First-principles data

Compound & Symmetry & Case & Functional & Remark & Result \\
\hline
Ru5 Ta1 & P$\bar{6}$2m & - & r²SCAN & - & plasma frequency 4.93 eV; rms Fermi velocity 3.52 ×10⁵ m/s; resistivity times mean free path 7.66 ×10⁻¹⁶ Ω m²; lowest plasma frequency 4.81 eV; highest plasma frequency 5.16 eV; resistivity times mean free path along best axis 7.06 ×10⁻¹⁶ Ω m² \\
Ag1 S2 Y1 & Imma & - & r²SCAN & - & hole mass (along b) 0.34 m_e; hole mass (along a) 0.49 m_e; hole mass (along c) 4.3 m_e \\
As1 Rh1 S4 & C2/m & - & r2SCAN+rVV10 & - & hole density of states mass 4.4 m_e; effective density of valence states at 300 K 2.3e+20 per cm³; distance to the next valence band 0.17 eV \\
In1 Pd4 Pt1 & Cmmm & - & r²SCAN & - & width of hyperbolic range 0.00 eV; mean interband ε2 from 800 to 2500 nm 49 \\
Al2 Pd1 Pt1 & P2$_{1}$ & - & r²SCAN & - & electrons per atom (filled shells, Pd 4d) 9.3; band centre from the Fermi level (filled shells, Pd 4d) -3.79 eV; electrons per atom (filled shells, Pt 5d) 9.0; band centre from the Fermi level (filled shells, Pt 5d) -4.05 eV; electrons per atom (filled shells, Al 3p) 2.2; band centre from the Fermi level (filled shells, Al 3p) -4.27 eV \\
Cl6 Cr1 In1 V1 & P312 & - & r2SCAN+U+rVV10 & - & electron density of states mass 2.8 m_e; effective density of conduction states at 300 K 1.2e+20 per cm³; distance to the next conduction band of its spin 0.09 eV; distance to the conduction bottom of the other spin 1.42 eV; hole mass 1.7 m_e; hole density of states mass 1.9 m_e \\
Ba1 H2 O14 Se4 V2 & P2$_{1}$/c & - & r2SCAN+U & - & bulk over shear modulus 1.70; longitudinal sound speed 4.35 km/s; transverse sound speed 2.50 km/s; mean sound speed 2.77 km/s; Debye temperature 349 K; minimum lattice thermal conductivity 0.93 W/(m K) \\
Ge7 Rh5 & I4mm & - & r²SCAN & - & resistivity times mean free path along worst axis 23.4 ×10⁻¹⁶ Ω m² \\
K3 S8 Sc3 Ti1 & R$\bar{3}$m & - & r²SCAN & - & quadrupole coupling size (Sc) 3.38 MHz; highest NQR line (Sc) 0.678 MHz; field gradient Vzz (Ti) 0.144 ×10²¹ V/m²; field gradient's asymmetry (Ti) 0.00; quadrupole coupling size (Ti) 0.861 MHz; highest NQR line (Ti) 0.185 MHz \\
Cu8 In1 Y3 & R3m & - & r²SCAN & - & electrons per atom (filled shells, In 5p) 2.7; band centre from the Fermi level (filled shells, In 5p) -2.88 eV \\
Au1 I3 P1 & P$\bar{1}$ & - & r2SCAN+rVV10 & - & nearest neighbours (P–P) 2.18 Å; nearest neighbours (Au–P) 2.36 Å; nearest neighbours (P–I) 2.67 Å; nearest neighbours (Au–I) 2.73 Å; nearest neighbours (I–I) 2.85 Å \\
N2 Pd1 Pt1 Sr2 & Pmmm & - & r²SCAN & - & unscreened plasma energy of free electrons 4.42 eV; least unscreened plasma energy over polarisations 0.76 eV; lowest plasmon 12.20 eV; sunlight absorbed by an opaque piece 52 %; daylight through a 10 nm film 67 %; width of hyperbolic range 1.04 eV \\
C4 Ga1 Zr6 & Cmcm & - & r²SCAN & - & electrons per atom (filled shells, Zr 4d) 2.8; electrons per atom (filled shells, Ga 4s) 1.2; band centre from the Fermi level (filled shells, Ga 4s) -6.50 eV; electrons per atom (filled shells, Ga 4p) 2.5; band centre from the Fermi level (filled shells, Ga 4p) -1.87 eV; electrons per atom (filled shells, C 2p) 3.3 \\
Cu3 Fe2 O18 Se6 & P2$_{1}$/c & - & r2SCAN+U & - & hole mass (along b) 17 m_e; hole mass (along c) 50 m_e \\
Ir1 Pt4 Sc5 & P4/mmm & 193Ir Mössbauer parameters & r²SCAN & - & isomer shift against Ir metal (Ir) 1.23 mm/s \\
Hg2 K2 Se1 Te2 & C2/m & - & r2SCAN+rVV10 & - & electron density of states mass 0.62 m_e; effective density of conduction states at 300 K 1.2e+19 per cm³; distance to the next conduction band 1.64 eV; hole mass 0.86 m_e; hole density of states mass 2.4 m_e; effective density of valence states at 300 K 9.4e+19 per cm³ \\
Ca2CuGa3 & Cm & - & r²SCAN & metallic, and in good metals electrons carry most of the heat & bulk over shear modulus 1.56; longitudinal sound speed 4.79 km/s; transverse sound speed 2.81 km/s; mean sound speed 3.12 km/s; Debye temperature 341 K; minimum lattice thermal conductivity 0.78 W/(m K) \\
Br1 F6 Ge1 Tl1 & P1 & - & r²SCAN & - & hole mass (at 8° from the normal to the bc plane) 8.3 m_e; hole mass (at 6° from [011]) 25 m_e \\
N1 Sb2 Ti6 & P$\bar{3}$m1 & - & r²SCAN & - & mean Bader basin volume (Ti) 12.5 Å³; mean Bader basin volume (Sb) 28.8 Å³; mean Bader basin volume (N) 11.2 Å³ \\
Ir2 Th1 Zn2 & P4/mmm & 193Ir Mössbauer parameters & r²SCAN & - & isomer shift against Ir metal (Ir) 1.24 mm/s \\
Hf1 N5 Sc4 & Immm & - & r²SCAN & - & resistivity times mean free path along worst axis 25.9 ×10⁻¹⁶ Ω m² \\
Sc5WRu6 & Cmmm & - & r²SCAN & - & elastic constant (C11) 289 GPa; elastic constant (C12) 145 GPa; elastic constant (C13) 96.8 GPa; elastic constant (C22) 288 GPa; elastic constant (C23) 98.6 GPa; elastic constant (C33) 321 GPa \\
Ca2 Eu2 O1 P2 & I4/mmm & - & HSE06 & - & computed least direct gap 0.71 eV \\
Fe8Al3 & R-3m & - & r²SCAN & - & magnetisation 1.70 T; spin polarisation at Fermi level -52 % \\
Ag4 Ca1 La3 & P4/mmm & - & r²SCAN & - & mean Bader charge (Ca) 1.34 e; mean Bader charge (La) 1.31 e; mean Bader charge (Ag) -1.32 e \\
Al1 Nb2 Zn3 & R$\bar{3}$m & - & r²SCAN & - & interband ε2 (3 eV) 19; interband ε2 (5 eV) 8.4 \\
Sc6O5 & C2/m & - & r²SCAN & - & colour CIELAB (L*) 87; colour CIELAB (a*) 0.00; colour CIELAB (b*) 7; colour CIELAB (C*) 7 \\
As1 Au1 Te4 & C2/m & - & r2SCAN+rVV10 & - & bulk modulus 66 GPa \\
Ag3 Ge1 Sr1 & I4mm & - & r²SCAN & - & mean Bader charge (Sr) 1.45 e; mean Bader charge (Ag) -0.37 e; mean Bader charge (Ge) -0.34 e \\
Cs7 F15 Ni4 & P2$_{1}$/c & - & r2SCAN+U & - & mean Bader charge (Cs) 0.91 e; mean Bader charge (Ni) 1.46 e; mean Bader charge (F) -0.82 e \\
S2 Se2 V5 & C2/m & - & r²SCAN & - & nearest neighbours (V–S) 2.41 Å; nearest neighbours (V–Se) 2.56 Å \\
CaPd2Al3 & P6/mmm & - & r²SCAN & - & field gradient Vzz (Pd) 5.04 ×10²¹ V/m²; field gradient's asymmetry (Pd) 0.58; quadrupole coupling size (Pd) 80.5 MHz; highest NQR line (Pd) 22.8 MHz \\